Computed values

Calculations on TiAg2Au in Fmmm with SevenNet-l3i5 (machine-learned potential) yield a maximum zone-centre vibrational frequency of the computational cell of 182.3 cm⁻¹.

Calculations on cubic TaCoSi (tantalum cobalt silicide) in F-43m, #216 with DFT-PBEsol yield a maximum zone-centre vibrational frequency of the computational cell of 371.4 cm⁻¹.

Calculations on monoclinic Y2O3 (yttrium oxide) in C2/m, #12 with PET-OMat-S+D3(BJ) (machine-learned potential) yield a maximum zone-centre vibrational frequency of the computational cell of 595.2 cm⁻¹.

With r²SCAN+D3(BJ), we obtain for NbSe2H in R3m a maximum zone-centre vibrational frequency of the computational cell of 1270 cm⁻¹.

With MACE-MPA-0+D3(BJ) (machine-learned potential), we obtain for tetragonal GeO2 (germanium dioxide) in I-4m2, #119 a maximum zone-centre vibrational frequency of the computational cell of 863.0 cm⁻¹.

Calculations on tetragonal Hf2ZrSiO8 in I-4, #82 with DFT-r2SCAN yield a maximum zone-centre vibrational frequency of the computational cell of 853.2 cm⁻¹ and a mixing energy relative to Zr3SiO8 and Hf3SiO8 in the I-42m structure of -0.060 meV/atom.

Calculations on tetragonal ordered Hg0.2Zn0.8Te in I-4, #82 with DFT-PBEsol yield a maximum zone-centre vibrational frequency of the computational cell of 183.4 cm⁻¹ and an orientationally averaged effective hole mass (harmonic average) of 0.149 m_e.

Calculations on tetragonal Cu2InGaS4 (copper indium gallium sulfide) in I-4, #82 with DFT-PBEsol yield a maximum zone-centre vibrational frequency of the computational cell of 339.2 cm⁻¹ and a mixing energy relative to CuGaS2 and CuInS2 in the I-42d structure of 3.887 meV/atom.

With PET-OMat-S (machine-learned potential), we obtain for Ta5Ag in P2/m a maximum zone-centre vibrational frequency of the computational cell of 176.5 cm⁻¹.

With MACE-MPA-0 (machine-learned potential), we obtain for triclinic Hg2MnZnS2Se2 in P1, #1 ((001) in-plane biaxial strain of -1.5%) a maximum zone-centre vibrational frequency of the computational cell of 268.0 cm⁻¹, a strain energy per atom of 2.885 meV/atom and a mean in-plane stress σ_∥ (positive = tensile) of -1.212 GPa.

Calculations on orthorhombic intermetallic V6Mo3MnCr2 in Cmmm, #65 with SevenNet-0 (machine-learned potential) yield a maximum zone-centre vibrational frequency of the computational cell of 238.5 cm⁻¹ and a mixing energy relative to V2MoCr and V2MoMn in the P4/mmm structure of -4.533 meV/atom.

With DFT-PBEsol, we obtain for rhombohedral RbScSe2 (rubidium scandium selenide) in R-3m, #166 a maximum zone-centre vibrational frequency of the computational cell of 270.3 cm⁻¹.